Simulation summary

With HSE06 on r²SCAN+rVV10 geometries, we obtain for a freestanding (001)-oriented tetragonal ZrO2 (P42/nmc) thin film with a thickness of 6 cation layers (indexed on a 3.6 × 3.6 × 5.2 Å cell, 2×1 cell, bare) (remark: not checked against measurements; it may have no barrier to the lower form; only metastable) a γ_surf (mean of both faces) of 1.27 J/m², an energy with respect to the bulk monoclinic (P21/c) phase of 437.5 meV per cation and a size of the vacuum-level shift from one face to the other of 0.00 eV.
With r²SCAN on r²SCAN+rVV10 geometries, we obtain for a free-standing (001) film of 6 cation layers cut from antipolar orthorhombic (Pbca) Hf0.5Zr0.5O2 (indexed on a 10.0 × 5.2 × 5.1 Å cell, Hf and Zr in alternate planes, with 2 × (O replaced by NH) on each face per 53 Å² cell) (remark: not checked against measurements) a γ_surf (mean of both faces, relative to the crystal and free NH3 and H2O at 0 K) of 2.58 J/m², an energy with respect to the bulk monoclinic (P21/c) phase and isolated NH3 and H2O molecules at 0 K of 744.5 meV per cation and a bulk energy of the parent phase with respect to monoclinic P21/c bulk of 41.3 meV per cation.
Calculations on a free-standing (110)-cut slab of CaF₂-type CeO2 (Fm-3m) containing 8 cation planes (with 1 × (3 O replaced by 2 N) on each face per 42 Å² cell) with r²SCAN+rVV10 (remark: not checked against measurements) yield a γ_surf (mean of both faces, relative to the crystal and free NH3 and H2O at 0 K) of 3.51 J/m², an energy relative to the bulk cubic (fluorite, Fm-3m) phase and free NH3 and H2O at 0 K of 1139.7 meV per cation, a reaction energy per 3 O replaced by 2 N in the bare film, consuming NH3 and releasing H2O (negative if favorable) of 5.388 eV, a size of the vacuum-level shift from one face to the other of 0.00 eV and an ionization energy shift with respect to the bare film (referenced to the bulk band edge, average of both faces) of -0.68 eV.
Calculations on a free-standing α-Ga2O3(10-10) slab (corundum, R-3c) with 9 cation layers (indexed on a 5.0 × 5.0 × 13.4 Å cell, bare) with one-shot HSE06 on r²SCAN+rVV10 orbitals and geometries (remark: not checked against measurements) yield a γ_surf (mean of both faces) of 1.57 J/m², a relative energy vs. the bulk β-C2/m structure of 438.1 meV per cation and an energy of the parent crystal relative to bulk β (C2/m) of 72.4 meV per cation.